r2SCAN+rVV10 gives a (0001) slab of AlN in the wurtzite structure between the SrO faces of shorted SrRuO3(001) electrodes (8 cation planes thick, cubic perovskite SrRuO3 strained to fit the film, abrupt single-domain model, planes counted from the interface that the polarization points away from) (remark: not checked against measurements; an electrode reconstructed) a polar cation–anion offset (out of plane, cation plane no. 7) of 0.49 Å and a polar cation–anion offset (out of plane, cation plane no. 8) of 0.43 Å.
r2SCAN+rVV10 predicts that a shorted capacitor of wurtzite AlN (0001) between O-ended IrO2(101) electrodes (8 cation planes thick, rutile IrO2 strained to fit the film, single domain, planes counted from the interface that the polarization points away from) (remark: not checked against measurements; an electrode reconstructed; an interface reacted) has a polar cation–anion offset (out of plane, cation plane no. 7) of 0.58 Å and a polar cation–anion offset (out of plane, cation plane no. 8) of 0.58 Å.
r2SCAN+rVV10 predicts that a shorted capacitor of wurtzite GaN (0001) between Ni(111) electrodes (8 cation planes thick, fcc Ni strained to fit the film, abrupt single-domain model, planes counted from the interface that the polarization points away from) (remark: not checked against measurements) has a polar cation–anion offset (out of plane, cation plane no. 7) of 0.64 Å and a polar cation–anion offset (out of plane, cation plane no. 8) of 0.70 Å.
r2SCAN+rVV10 predicts that the RuO2/GaN/RuO2 stack in short circuit ((0001)-oriented wurtzite film, O-terminated (101) electrodes) (8 cation planes thick, rutile RuO2 strained to fit the film, single domain, planes counted from the interface that the polarization points away from) (remark: not checked against measurements; the electrode is strained by up to 5.2%; an electrode reconstructed; an interface reacted) has a polar cation–anion offset (out of plane, cation plane no. 7) of 0.63 Å and a polar cation–anion offset (out of plane, cation plane no. 8) of 0.62 Å.
r2SCAN+rVV10 gives a shorted capacitor of wurtzite AlN (0001) between LaO-ended LaNiO3(001) electrodes (8 cation planes thick, cubic perovskite LaNiO3 strained to fit the film, abrupt single-domain model, planes counted from the interface that the polarization points away from) (remark: not checked against measurements; an electrode reconstructed) a polar cation–anion offset (out of plane, cation plane no. 7) of 0.51 Å and a polar cation–anion offset (out of plane, cation plane no. 8) of 0.45 Å.
r2SCAN+rVV10 predicts that a shorted capacitor of wurtzite Al0.67Sc0.33N (0001) between Pt(111) electrodes (8 cation planes thick, ordered alloy with zigzag chains of the rarer cation, fcc Pt strained to fit the film, abrupt single-domain model, with 1/3 N removed and 1/3 O added for each outermost cation at its top interface, polarized toward the top interface, planes counted from the interface that the polarization points away from) (remark: not checked against measurements) has a polar cation–anion offset (out of plane, cation plane no. 7) of 0.49 Å.
r2SCAN+rVV10 predicts that a shorted capacitor of tetragonal (P4mm) KNbO3 (001) between TiN(001) electrodes (17 cation planes thick, ending in KO, rock-salt TiN strained to fit the film, abrupt single-domain model, polarity named as it started, planes counted from the interface that the polarization points away from) (remark: not checked against measurements; the electrode is strained by up to 6.0%; the film lost most of its polarization as it relaxed) has a polar cation–anion offset (out of plane, cation plane no. 7) of 0.07 Å, a polar cation–anion offset (out of plane, cation plane no. 8) of 0.08 Å, a polar cation–anion offset (out of plane, cation plane no. 9) of 0.03 Å, a polar cation–anion offset (out of plane, cation plane no. 10) of 0.00 Å, a polar cation–anion offset (out of plane, cation plane no. 11) of -0.03 Å and a polar cation–anion offset (out of plane, cation plane no. 12) of -0.08 Å.
r2SCAN+rVV10 gives a shorted MIM capacitor with a wurtzite Al0.67Sc0.33N(0001) dielectric and Ta(111) electrodes (8 cation planes thick, ordered alloy with zigzag chains of the rarer cation, bcc Ta strained to fit the film, single domain, planes counted from the interface that the polarization points away from) (remark: not checked against measurements; the electrode is strained by up to 5.3%; an electrode reconstructed; an interface reacted) a polar cation–anion offset (out of plane, cation plane no. 7) of 0.49 Å and a polar cation–anion offset (out of plane, cation plane no. 8) of 0.24 Å.